r²SCAN on an unrelaxed geometry taken from a crystal run on gaseous Co3(CO)9Se, from the crystal with space group P-1, 2 formula units per primitive cell finished: energy of the S = 3/2 state relative to the S = 1/2 state = 138 kJ/mol, energy of the S = 5/2 state relative to the S = 1/2 state = 269 kJ/mol, energy of the S = 7/2 state relative to the S = 1/2 state = 537 kJ/mol, energy of the S = 9/2 state relative to the S = 1/2 state = 908 kJ/mol, energy of the S = 11/2 state relative to the S = 1/2 state = 1279 kJ/mol, energy of the S = 13/2 state relative to the S = 1/2 state = 1649 kJ/mol
r²SCAN on an unrelaxed geometry taken from a crystal run on gaseous Ti(C5Me5)2(OtBu), from the crystal with space group P21/c, 4 formula units per primitive cell finished: energy of the S = 3/2 state relative to the S = 1/2 state = 271 kJ/mol
r²SCAN on an unrelaxed geometry taken from a crystal run on gaseous Cu(C4H2Cl6N3)2 (C4H2Cl6N3 has SMILES N=C(N=C([NH-])C(Cl)(Cl)Cl)C(Cl)(Cl)Cl), from the crystal with space group P-1, 1 formula unit per primitive cell finished: energy of the S = 3/2 state relative to the S = 1/2 state = 307 kJ/mol